{"formula": "CaLaAsTe", "sg": "P3m1", "xc": "GGA-PBE", "volume [Å³ per atom]": 32.0}
{"formula": "D022-ScAl3", "sg": "I4/mmm", "xc": "r²SCAN", "volume [Å³ per atom]": 17.6}
{"formula": "NiFe3O6", "sg": "R3, no. 146", "xc": "r²SCAN+U", "crystal density [g cm⁻³]": 5.37, "density of states at the Fermi level [per eV per atom]": 0.271}
{"formula": "CsW8O24", "sg": "P-4m2, no. 115", "xc": "r²SCAN", "magnetization M [Bohr magnetons per atom]": 0.03}